compound & space group & case & method & remark & result \\
\hline
2H-tungsten diselenide & - & P replacing Se, using elemental reference phases for the atomic chemical potentials & r2SCAN+rVV10 with HSE06 band edges & not checked against measurements & ΔHf (EF = E_VBM + Eg/2) 0.85 eV; thermodynamically stable charge state at EF = E_VBM + Eg/2 -1 e \\
germanium-I & - & substitutional Si impurity, using elemental reference phases for the atomic chemical potentials & rev-vdW-DF2 with HSE06 band edges & an unsure finite-size correction; not checked against measurements & ΔHf (EF = E_VBM + Eg/2) 0.02 eV; thermodynamically stable charge state at EF = E_VBM + Eg/2 0.00 e \\
cubic scandium oxide & - & Ge replacing Sc, site 8a, first shell 6 × O at 2.12 Å on average, μi = μi(elemental) & rev-vdW-DF2 with HSE06 band edges & not checked against measurements & ΔHf (EF = E_VBM + Eg/2) 5.64 eV; thermodynamically stable charge state at EF = E_VBM + Eg/2 1 e \\
2H-molybdenum disulfide & - & Cu replacing Mo, using elemental reference phases for the atomic chemical potentials & rev-vdW-DF2 with HSE06 band edges & not checked against measurements & ΔHf (EF = E_VBM + Eg/2) 5.64 eV; thermodynamically stable charge state at EF = E_VBM + Eg/2 -1 e \\
cuprite (cuprous oxide) & - & P replacing O, using elemental reference phases for the atomic chemical potentials & HSE06 & not checked against measurements & ΔHf (EF = E_VBM + Eg/2) 2.63 eV; thermodynamically stable charge state at EF = E_VBM + Eg/2 -1 e; formation energy at the VBM for charge state 0 2.95 eV; formation energy at the VBM for charge state -1 3.65 eV \\
cubic boron arsenide & - & Sb replacing B, using elemental reference phases for the atomic chemical potentials & r2SCAN with HSE06 band edges & not converged with the cell's size; an unsure finite-size correction; not checked against measurements & ΔHf (EF = E_VBM + Eg/2) 5.50 eV; thermodynamically stable charge state at EF = E_VBM + Eg/2 2 e \\
YAl3N4 & Cm & interstitial Ni atom, chemically ordered alloy, elemental reservoirs (Δμi = 0 for all species) & HSE06 & a lower state may be missing; a hybrid suits this metal reservoir poorly; not checked against measurements & ΔHf (EF = E_VBM + Eg/2) 1.07 eV; thermodynamically stable charge state at EF = E_VBM + Eg/2 1 e; formation energy at the VBM for charge state +2 -1.81 eV; formation energy at the VBM for charge state +1 -0.80 eV; formation energy at the VBM for charge state 0 1.46 eV \\
indium gallium zinc oxide & R3m & Ag replacing Ga, using elemental reference phases for the atomic chemical potentials & rev-vdW-DF2 with HSE06 band edges & not checked against measurements & ΔHf (EF = E_VBM + Eg/2) 5.47 eV; thermodynamically stable charge state at EF = E_VBM + Eg/2 0.00 e \\
anatase TiO2 & I41/amd & Rh on Ti's site, with the pure elements as reservoirs & HSE06 & a hybrid suits this metal reservoir poorly; not checked against measurements & ΔHf (EF = E_VBM + Eg/2) 8.38 eV; thermodynamically stable charge state at EF = E_VBM + Eg/2 0.00 e; formation energy at the VBM for charge state +3 5.38 eV; formation energy at the VBM for charge state +2 6.07 eV; formation energy at the VBM for charge state +1 7.02 eV; formation energy at the VBM for charge state 0 8.38 eV \\
hexagonal boron nitride & - & interstitial Li atom, using elemental reference phases for the atomic chemical potentials & rev-vdW-DF2 with HSE06 band edges & a lower state may be missing; not checked against measurements & ΔHf (EF = E_VBM + Eg/2) 0.01 eV; thermodynamically stable charge state at EF = E_VBM + Eg/2 1 e \\
sapphire (alumina) & - & interstitial Ag atom, using elemental reference phases for the atomic chemical potentials & rev-vdW-DF2 with HSE06 band edges & a lower state may be missing; the guest may have taken a host atom's site; not checked against measurements & ΔHf (EF = E_VBM + Eg/2) 9.48 eV; thermodynamically stable charge state at EF = E_VBM + Eg/2 1 e \\
CuAu-ordered Ga0.5Al0.5As & - & Ti replacing Al, chemically ordered alloy, elemental reservoirs (Δμi = 0 for all species) & r2SCAN with HSE06 band edges & not checked against measurements & ΔHf (EF = E_VBM + Eg/2) 0.79 eV; thermodynamically stable charge state at EF = E_VBM + Eg/2 0.00 e \\